formula  space group  functional  computed band gap [eV]
cubic LuYPd2  Fm-3m  r2SCAN  0.00
rhombohedral Th2GeWN6  R3  TASK  2.09
monoclinic Ag2GaSe2I  Cc  HSE06  1.89
monoclinic CsSbO2  C2/c  HSE06  3.42
trigonal NaLa(SO4)2·H2O  P3121  HSE06  7.74
KNbO2F2  Cmc21  HSE06  3.82
triclinic Na4SiO4  P-1  r2SCAN  3.98
trigonal Ag2PtBr6  P-3  HSE06  1.90
hexagonal Sc2O2S  P63/mmc  HSE06  3.22
orthorhombic NbOBr3  Imm2  HSE06  2.75
tetragonal Na2CaTeBr2  I4/mmm  HSE06  3.19
orthorhombic CsBeCl3  Amm2  HSE06  6.56
trigonal Tl2In2V2O7  P-3m1  r2SCAN+rVV10  1.41
monoclinic Rb2Zn2TeS4  C2/m  HSE06  2.60
tetragonal TlBa2CuO4  P4/mmm  HSE06  0.42
trigonal Pd2AgH2  P3m1  r2SCAN  0.00